Simulation summary

Ga2RuCa (space group Pnma, No. 62) by HSE06 → near-Fermi-level density of states (DOS, window half-width ≈ 0.4 eV) 0.387 states/eV per atom
lanthanum tantalate (space group Cmc21, No. 36), Cu incorporated on the Ta sublattice, 1 in 4 by HSE06 → energy of substitution 13.64 eV
V3CaO8(110) surface (space group C2/m, No. 12), 9.3 Å film by HSE06 (remark: doubtful: it includes the strain energy of another functional's geometry) → surface energy 0.99 J/m^2
Pd2Sc3Mg, slab model of the (110) surface, about 12 Å thick, with Li for the outermost Mg by PBEsol → mean NN distance 2.768 angstrom, z_max − z_min of the atomic positions 9.517 angstrom, substituent–host NN distance in the slab 3.051 angstrom